DFT results

1. amorphous InGaZnO4 (cooled at 3 K/ps), Ga atom (bonded to 4 O at 1.83 to 1.89 Å), defect-free, quenched sample 8: HSE06 on r2SCAN geometries (remark: such values missed their lab check; a learned potential made the glass) quadrupole coupling C_Q of ⁷¹Ga -19.8 MHz